Computed values

Crystal  Symmetry  Theory  Result
CdInAsS(112̄0) surface  R3m  r2SCAN+rVV10  VBM depth below vacuum 5.50 eV
perovskite dysprosium orthogallate  -  r²SCAN  mass density 8.48 g cm⁻³; energy relative to competing phases 25 meV/atom